formula & symmetry & case & theory & remark & result \\
\hline
MnP-type PtSi & - & molybdenum incorporated on the platinum sublattice, site fraction 1/16 & DFT (r2SCAN) & - & lattice constant a 5.603 Å; lattice constant b 3.559 Å; lattice constant c 6.034 Å; mean distance from the doped site to its 10 nearest neighbours 2.675 Å; change in volume per atom -0.235 % \\
Hf5Mn4Ga & P4/mmm & (110) surface, 8.9 Å film & DFT (r2SCAN) & doubtful: the cells may differ in a second way, such as a distortion that only some of them made, so their differences needn't come from the stated change & work function 4.29 eV \\
Rb$_{2}$KTcO$_{4}$ & #82 & - & SevenNet-l3i5 (machine-learned potential) & - & energy of formation -1.56 eV per atom \\
ScTi$_{2}$Ru$_{3}$ & #123 & gold incorporated on the ruthenium sublattice (next to 6 Ru and 8 Ti), site fraction 1/12 & mBEEF & doubtful & density of states within about 0.4 eV of the Fermi level 0.305 states/eV per atom \\
Mg$_{14}$MnBi & #187 & neutral manganese antisite on the magnesium site (next to 1 Bi, 10 Mg and 1 Mn), pure-element reservoirs, 32-atom supercell & SevenNet-l3i5 (machine-learned potential) & - & defect formation energy 0.75 eV \\
CsK4H5 & C2/m & (100) surface, 11.7 Å film & HSEsol & - & electron affinity 0.99 eV \\
Fe$_{2}$Pt$_{3}$Al & #65 & - & DFT (r2SCAN) & - & density of states within about 0.4 eV of the Fermi level 0.523 states/eV per atom; spin polarisation near the Fermi level -54.25 %; largest spin moment on one atom 3.238 μB \\
Ta$_{2}$Cr$_{2}$O$_{11}$ & #166 & - & DSH & - & calculated widest gap near the Fermi level 4.188 eV; calculated gap between filled and empty levels 4.188 eV \\
Ga$_{2}$TeS$_{4}$ & #12 & - & rev-vdW-DF2 & doubtful: the cell and its end members may not have kept one structure & energy of mixing from Ga2Te5 and Ga2S5 in the C2/m structure -125.5 meV/atom \\
(10-10) MoNi$_{5}$ surface & #189 & thickness t = 15.1 Å & r2SCAN+rVV10 & - & surface energy 3.03 J/m² \\
YFe2Ge2 & I4/mmm & (100) surface, 3.9 Å film & DFT (r2SCAN) & doubtful: it includes the strain energy of another functional's geometry & surface energy 1.48 J/m² \\
(100) Cu$_{2}$CdSiS$_{4}$ surface & #121 & thickness t = 5.4 Å & DFT-PBEsol & - & electron affinity 4.62 eV \\
Ba$_{4}$HfZrO$_{8}$ & #65 & - & HSE06+BSE & - & refractive index at 589 nm with excitons 2.147 \\
WNi6Ga & P4/mmm & Al substituting for Ga, 1 in 4 & DFT-PBEsol & - & density of states within about 0.4 eV of the Fermi level 0.728 states/eV per atom \\
(111) VPd$_{3}$ surface & #221 & thickness t = 6.6 Å & hybrid DFT (HSE06) & doubtful: it includes the strain energy of another functional's geometry & surface energy 1.30 J/m² \\
Sr2AgGa4Ge3 & C222 & Si substituting for Ga (site 2 of 3), 1 in 12 & PET-OMat-S (machine-learned potential) & - & substitution energy 0.66 eV \\
TaW$_{4}$Si$_{10}$ & #139 & rhenium incorporated on the tungsten sublattice (site 1 of 2), 12.5% Re doping & optB88-vdW & - & density of states within about 0.4 eV of the Fermi level 0.175 states/eV per atom \\
YPt2Sn & - & (10-10) film, about 12 Å thick, with Au for the outermost Pt & HISS & - & work function 3.65 eV \\
Ni$_{2}$GaS$_{3}$ & #9 & - & PBEsol+DMFT & - & calculated band gap 0.00 eV \\
MgSc$_{3}$S & #221 & selenium incorporated on the sulfur sublattice, 25% Se doping & HISS & - & density of states within about 0.4 eV of the Fermi level 0.544 states/eV per atom \\
SnSSe & #15 & isolated sheet, 1L & HSE06+D3 & - & ionization potential 6.87 eV \\
PdAl2 & Pnma & Ga substituting for Al (10-fold site), 1 in 16 & DFT-PBEsol & - & substitution energy 0.14 eV \\
Ba$_{2}$F$_{5}$ & #72 & chlorine incorporated on the fluorine sublattice (site 2 of 3), 10% Cl doping & mBEEF & - & density of states within about 0.4 eV of the Fermi level 0.358 states/eV per atom \\
BaAu$_{2}$GaAl & #129 & - & MACE-MPA-0 (machine-learned potential) & - & lowest optical phonon at the zone centre (negative if imaginary) 24.30 cm⁻¹ \\